Compound & Space group & System & Method & Computed lowest direct band-gap energy E$_{dir}$ [eV] \\
\hline
Sc4Al3N7 & R-3m & R-3m order with 29% unlike pairs & r2SCAN0 & 3.745 \\
HfSSe & - & two-dimensional structure & LDA & 0.614 \\